DFT results

According to DD-r2SCANH, a vanadium-on-gallium substitution in zinc-blende GaP (space group No. 216) (1 out of 27) has a total spin magnetic moment of the cell of 2 μB and a maximum local spin moment of 1.865 μB. According to TASK, a sheet of TeO3 (space group C2/m) (2 layers) has an electron affinity (EA) of 5.8 eV. At the GAM level, the (010) surface of RhCu5 (space group C2/m) (5.4 Å film) (remark: doubtful: it includes the strain energy of another functional's geometry) shows a surface energy σ of 1.6 J m⁻². According to HSE12s+SOC, Sr$_{2}$HfS$_{4}$(100) (space group No. 55) (thickness t = 7.3 Å) (remark: doubtful: it includes the strain energy of another functional's geometry) has a surface energy σ of 0.9 J m⁻². According to SCAN, a neutral iron-on-platinum antisite (Fe$_{\mathrm{Pt}}$) in Zr$_{2}$FePtSb$_{2}$ (space group No. 122) (24 atoms/cell) has a maximum local spin moment of 1.735 μB. At the hybrid DFT (HSE06) level, ordered MgAl$_{1.5}$Ga$_{0.5}$Te$_{4}$ (space group No. 5) shows a volume per atom of 33 A^3/atom. At the DFT (LDA) level, a bismuth-on-selenium substitution (Bi$_{\mathrm{Se}}$) in ordered Cd$_{0.5}$Hg$_{0.5}$C$_{2}$N$_{2}$Se$_{2}$ (space group No. 1) (1 out of 8) (remark: doubtful) shows a calculated largest gap near E$_{F}$ of 1.023 eV. At the HSE06+D3 level, a two-dimensional (2D) nanosheet of TiP$_{2}$O$_{6}$F$_{2}$ (space group No. 147) (2 monolayers) shows an average nearest-neighbor distance of 1.549 Å, a separation of the outermost nuclei along the surface normal of 12.62 Å and an average interlayer distance d of 6.491 Å. According to DFT (r2SCAN), CaMnIrO$_{4}$ (space group No. 10) (remark: doubtful: the cell and its end members may not have kept one structure) has a mixing enthalpy with respect to Cmmm Ca$_{2}$IrO$_{4}$ and Cmmm Mn$_{2}$IrO$_{4}$ of -38.58 meV/atom. At the r2SCAN-L level, a neutral P vacancy in Ta2BP (space group P63/mmc) (32-atom cell) shows a density of electronic states g(E) within roughly 0.4 eV on either side of the Fermi level of 0.281 states/eV per atom. At the vdW-DF level, CrRh$_{2}$(001) (space group No. 141) (thickness t = 22.6 Å) (remark: doubtful: it includes the strain energy of another functional's geometry) shows a surface energy σ of 2.3 J m⁻². At the DFT-PBEsol level, BaMgGa$_{3}$(100) (space group No. 119) (thickness t = 6.8 Å) shows a density of electronic states g(E) within roughly 0.2 eV on either side of the Fermi level of 0.729 states/eV per atom. At the DFT (LDA) level, Sc$_{4}$NiCu$_{2}$Ga(11-20) (space group No. 166) (thickness t = 11.4 Å) shows a density of electronic states g(E) within roughly 0.2 eV on either side of the Fermi level of 0.842 states/eV per atom. At the LDA+U level, CrCoTe2Br2 (space group P-1) shows a magnetization M of 0.8 μ_B/atom. According to hybrid DFT (HSE06), KPF$_{6}$ (space group No. 148) (remark: doubtful) has a calculated largest gap near E$_{F}$ of 9.742 eV and a calculated ε(lowest unoccupied) − ε(highest occupied) of 9.742 eV. According to HSEsol, the (010) surface of CaYIr2Ga (space group Imm2) (8.6 Å film) has a calculated E$_{gap}$ of 0.0 eV.